Li₂Y₂FeS₅ (Cm, monoclinic) / r²SCAN / E_form -1.79 eV/atom
CrBi₃As (C2/m, monoclinic) / r2SCAN+rVV10 / E_form -0.09 eV/atom
Cs₃CoFe₃O₈ (P1, triclinic) / HSE / E_form -1.49 eV/atom
Mn6Sn (C2/m) / r²SCAN / E_form -0.01 eV/atom
InTaF₃ (R-3, rhombohedral) / r²SCAN / E_form -2.40 eV/atom
Sr₅Sn₂Ge (Ima2, orthorhombic) / r²SCAN / E_form -0.74 eV/atom
CuGaO (C2/m, monoclinic) / r²SCAN / E_form -1.14 eV/atom
FeGeTe₃ (Cmc2₁, orthorhombic), without spin polarization / r2SCAN+rVV10 / E_form 0.08 eV/atom